PtNi3Si4 in No. 11, substitutional Sn on the Si site (next to 6 Ni and 2 Si), 1 in 16 by DFT-r2SCAN → ΔE_sub 1.01 eV
vacancy-ordered double perovskite K2TiCl6 in Fm-3m, (111) surface, 5.6 Å film by DFT-HSE06 → electron affinity χ 4.10 eV
Mg3Pb5S8 in Amm2 by DFT-r2SCAN → length of lattice vector a 5.821 Å, cell length b 7.983 Å, lattice parameter c 16.19 Å
GaAlBN3 in No. 9, neutral vacant Al site, 36-atom cell by DFT-PBEsol → M_tot per cell 2.942 μB, largest local magnetic moment (spin contribution) 0.449 μB